Calculated properties

| Compound | Space group | System | Method | Remark | Result |
|---|---|---|---|---|---|
| polar orthorhombic (Pca21) Hf0.5Zr0.5O2 with Mg on 3.12% of the cation sites and compensating vacancies on 1.56% of the O sites | - | (111) film at +3% biaxial strain, one quasi-random Zr16Hf15MgO63 cell, uniform polarization reversal with oxygen crossing the cation planes, through Pbcm | HSE06 on r2SCAN+rVV10 geometries | not checked against measurements | switching barrier 184.7 meV per formula unit |
| ruthenium silicide (Ru₂Si) | Pnma | freestanding 0.4 nm thick membrane with (010) surface orientation, made, 2 monolayers, 300 K, transport along [001] | RPBE on rescaled r2SCAN geometries | not checked against measurements; very sensitive to the Fermi level | ballistic conductance per width (Fermi level shifted by -0.2 eV) 3.26 G₀/nm; ballistic conductance per width (Fermi level shifted by -0.1 eV) 2.52 G₀/nm; ballistic conductance per width (Fermi level shifted by +0.1 eV) 3.12 G₀/nm; ballistic conductance per width (Fermi level shifted by +0.2 eV) 4.33 G₀/nm |
| CH₃CHC(O)CHCHCHCH adsorbate on Rh(111) | - | - | RPBE//rev-vdW-DF2 | the same calculation in rev-vdW-DF2 missed its lab check | formation energy (against CH4(g), H2O(g) and H2(g)) 8.67 eV |
| amorphous Al₂O₃ surface bearing 7.2 OH groups per nm² | - | reaction [CHO2]* + MoO2Cl2 → Cl* + [CHO2]MoO2Cl* at a full inhibitor layer of HCOOH (bound by HCOOH + OH* → CHO2* + H2O; 4.5 per nm²), supercell area 1.11 nm², p_gas = 10 Pa | transition-state theory on ωB97M-V//r2SCAN+rVV10 | not checked against measurements; an unconfirmed saddle; one patch of a glass that a learned potential made; other bonds change too; the product can fall back, so it assumes a further step that takes 1 s; the slab has a lower form; with estimated vibrations | log10 of the net rate per site in s⁻¹, ignoring competing reactions (250 °C) -7.7; log10 of the net rate per site in s⁻¹, ignoring competing reactions (400 °C) -9.1; log10 of the net rate per site in s⁻¹, ignoring competing reactions (550 °C) -10.0 |
| Si(100)-(2×1) with one H on each dimer atom and adsorbed MoO₂Cl₂ | - | coverage 0.85 per nm², reacted: split into MoOHCl2 (with H from the surface, on Si) and O (on Si), 1 Mo-O bond opened | RPBE-D3//r2SCAN+rVV10 | not checked against measurements; other products may be lower | reactive adsorption energy from the gas (negative if exothermic) -1.05 eV |
| amorphous TiO₂ surface bearing 4.1 OH groups per nm² | - | bis(ethylcyclopentadienyl)ruthenium adsorbed on a full inhibitor layer of acetylacetone (enol) (bound by Hacac + OH* → C5H7O2* + H2O; 2.0 per nm²), in-plane cell area 1.46 nm² | HSE06-D3(BJ)//r2SCAN+rVV10 | not checked against measurements; includes a rearrangement of the surface; one patch of a glass that a learned potential made | molecular adsorption energy (negative if bound) -1.28 eV |
| Ru(0001), with a quarter layer of O in hcp hollows (2×2) | - | Si atom (bonded to 3 H and Cl) of intact adsorbed SiH3Cl, coverage 0.99 per nm² | r2SCAN ΔSCF on r2SCAN+rVV10 geometries | not checked against measurements; at best metastable, as a reacted form is lower | core-level Si 2p3/2 binding-energy shift (relative to Si bonded to 3 H and Cl in gaseous SiH3Cl, after adding the adsorbate-free surface's work function) -1.44 eV; initial-state part of the Si 2p3/2 shift (relative to Si bonded to 3 H and Cl in gaseous SiH3Cl, after adding the adsorbate-free surface's work function) 0.95 eV; final-state (screening) part of the Si 2p3/2 shift (relative to Si bonded to 3 H and Cl in gaseous SiH3Cl, after adding the adsorbate-free surface's work function) -2.39 eV |
| am-InGaZnO₄ | - | O atom (bonded to 1 In, 1 Ga and 1 Zn; to 1 In, 1 Ga and 2 Zn without the defect; 3.37 Å from the defect) at interstitial H (charge -1; as a hydroxyl; nearest metals Zn at 2.3 Å, Zn at 2.5 Å, Ga at 2.6 Å, Zn at 2.6 Å and Ga at 2.7 Å) | r2SCAN meta-GGA | not checked against measurements; a learned potential made the glass; metals trap two of the electrons, and in HSE06 such forms are almost never as stable as charge +1; without the cell's charged background, about 0.2 eV higher per unit of positive charge; with the core hole its sign may differ | initial-state O 1s binding-energy shift (relative to its element's mean in the defect-free film) 0.03 eV; initial-state O 1s binding-energy shift (relative to the same atom without the defect) -0.86 eV |
| scandium phosphide (Sc₃P) | Pnma | - | rev-vdW-DF2 | - | shortest P-Sc distance 2.659 Å; shortest Sc-Sc distance 3.050 Å |
| single Bi atom on freestanding pristine monolayer 1T-TiS₂ | - | - | r2SCAN+rVV10 | this method missed its lab check | binding energy (at its deepest site, against the free atom, positive if bound) 1.29 eV; energy relative to the free atom (at the transition state for passing through) 2.50 eV; energy relative to bulk Bi (at its deepest site) 1.25 eV; energy relative to bulk Bi (at the transition state for passing through) 5.05 eV |
| aluminium nitride (AlN) | P6₃mc | WZ structure, constant hydrostatic P = 8 GPa, (0001)[1-100] shear loading, other σ_ij relaxed, stress and strain referenced to the unsheared crystal at P | r2SCAN meta-GGA | - | volume change (at 21% shear strain) -1.0 %; volume change (at 24.5% shear strain) -1.6 %; volume change (at 28% shear strain) -2.4 %; volume change (at 31.5% shear strain) -3.5 % |
| hafnium zirconate (HfZrO₄) | P-1 | Hf-site Si, ordered phase of the alloy, optimal growth conditions for incorporation, chemical potentials of -7.11 eV (Si) and -9.21 eV (Hf) relative to their elemental references | r2SCAN with HSE06 band edges | not checked against measurements | formation energy with Fermi level in mid gap 2.69 eV |
| amorphous In-Ga-Zn oxide (In:Ga:Zn = 4:2:3) | - | Ga atom (bonded to 5 O; 3.41 Å from the defect) at interstitial H (charge -1; as a hydroxyl; nearest metals Zn at 2.7 Å, Ga at 2.7 Å, Zn at 2.7 Å, In at 2.8 Å and In at 3.0 Å) | HSE06 on r2SCAN geometries | such values missed their lab check; a learned potential made the glass; metals trap two of the electrons, and in HSE06 such forms are almost never as stable as charge +1; includes a lasting rearrangement of the glass | quadrupole coupling C_Q of ⁷¹Ga 20.5 MHz |
| gas-phase dissociative ionization e⁻ + Me2S2 → CH3SSCH2 + H⁺ + 2 e⁻ | - | parent molecule: dimethyl disulfide | ωB97M-V//ωB97X-D3(BJ) | not checked against measurements | thermochemical threshold energy at 0 K 17.49 eV |
| the reaction Al(CH3CH(CH2)CH3)3Br* → Al(CH3CH(CH2)CH3)2Br* + CH3CH(CH2)CH3* on Al/Sc-terminated Al3Sc(111) | - | - | optB88-vdW//rev-vdW-DF2 | the same calculation in rev-vdW-DF2 missed its lab check | activation barrier from the adsorbed reactant 0.61 eV |
| gas-phase ion-pair process e⁻ + GeF(NH₂)₂ → GeF(NH₂)⁺ + NH₂⁻ + e⁻ | - | - | B2GP-PLYP-D3(BJ)//ωB97X-D3(BJ) | not checked against measurements | thermochemical threshold energy at 0 K 10.35 eV |
| niobium oxide (Nb₄O₅) | P4₂/nmc | - | rev-vdW-DF2 | not checked against measurements; open d shells are described poorly without a U | harmonic enthalpy of formation at 298 K (from solid Nb and O2 gas at 1 bar) -2.317 eV/atom |
| Al(CH₃) adsorbate on Mo(321) | - | - | rev-vdW-DF2 | - | net Bader charge on the adsorbate 0.37 e; work function change on adsorption (one adsorbate per 1.11 nm²) -0.25 eV; highest harmonic wavenumber of the adsorbate 2999 cm-1 |
| amorphous In-Zn oxide (In:Zn = 1:3) | - | Zn atom (neighbours O at 2.08, 2.09, 2.12, 2.12 and 2.18 Å; H at 1.89 Å; nearest metal Zn at 2.82 Å; 1.89 Å from the defect) at interstitial H (charge 0; as H on metal; nearest metals Zn at 1.9 Å, Zn at 2.2 Å, Zn at 2.7 Å, Zn at 2.7 Å and Zn at 2.9 Å) | HSE06 on r2SCAN geometries | a learned potential made the glass; this form is never the stable one in HSE06 | net s spin on the atom (in its PAW sphere) -0.004 electrons; net p spin on the atom (in its PAW sphere) 0.005 electrons; net d spin on the atom (in its PAW sphere) 0.028 electrons |
| gas-phase dissociative ionization e⁻ + IrMe2 → IrMe + CH3⁺ + 2 e⁻ | - | - | B2GP-PLYP-D3(BJ)//ωB97X-D3(BJ) | not checked against measurements | thermochemical threshold energy at 0 K 12.41 eV |
| polar orthorhombic (Pca21) Hf0.5Zr0.5O2 with Ca on 3.12% of the cation sites and compensating vacancies on 1.56% of the O sites | - | (001) film at -1% biaxial strain, one quasi-random Zr16Hf15CaO63 cell, single domain, axis 1 the long one and 3 along the polarization as counted from fluorite | DFT-LDA | not checked against measurements | piezoelectric constant e33 -1.23 C/m²; piezoelectric constant e31 -0.51 C/m²; piezoelectric constant e32 -1.56 C/m²; piezoelectric constant e15 -0.01 C/m²; piezoelectric constant e24 0.79 C/m² |
| interstitial H in a non-crystalline In-Ga-Zn mixed oxide (In:Ga:Zn = 2:3:1 by moles of metal) | - | 174-atom cell, configuration 8, Fermi energy at the conduction band edge, ½H₂ reference | HSE06 (relaxed in HSE06) | a learned potential made the glass; not checked against measurements | formation energy at the most stable site (charge +1) -0.95 eV; formation energy at the most stable site (charge -1, counting only the hydride at -1) 0.52 eV; formation energy at the most stable site (charge -1, as a hydroxyl beside two trapped electrons) -0.11 eV |
| bixbyite yttrium(III) oxide | - | Y-site Au, substitutional on Wyckoff letter d (multiplicity 24), surrounded by 6 oxygen atoms averaging 2.28 Å away | r2SCAN meta-GGA | - | distance from the Au atom to its nearest neighbour, O (charge +1) 2.03 Å; displacement of the Au atom from the lattice site (charge +1) 0.11 Å; distance from the Au atom to its nearest neighbour, O (charge -2) 2.03 Å; displacement of the Au atom from the lattice site (charge -2) 1.19 Å |
| free pair of neutral argon and lanthanum atoms | - | zero of energy at infinitely separated atoms, lowest electronic state obtained | scalar-relativistic ωB97M-V | not checked against measurements | interaction energy (0.6 Å apart) 989.1 eV; interaction energy (0.7 Å apart) 598.4 eV; interaction energy (0.8 Å apart) 386.8 eV; interaction energy (0.9 Å apart) 261.1 eV; interaction energy (1 Å apart) 180.2 eV; interaction energy (1.1 Å apart) 124.1 eV |